Simulation summary

| Crystal | Symmetry | Case | Theory | Remark | Principal ¹⁷⁷Hf hyperfine value (smallest in size) [MHz] | Principal ¹⁷⁷Hf hyperfine value (middle in size) [MHz] | Principal ¹⁷⁷Hf hyperfine value (largest in size) [MHz] |
|---|---|---|---|---|---|---|---|
| monoclinic HfO$_{2}$ | P2$_{1}$/c | complex of a barium atom occupying a hafnium lattice site and a tantalum atom occupying a hafnium lattice site ($\mathrm{Ba_{Hf}}$–$\mathrm{Ta_{Hf}}$), charge -2, spin 1/2, about C1 symmetry, nucleus: Hf with 7 O at 2.05 to 2.25 Å, 3.49 Å from the atom with the most spin | hybrid DFT (HSE06) | hardly checked against measurements for such a metal; the isotropic part lacks core polarization | 6.26 | 6.88 | 7.20 |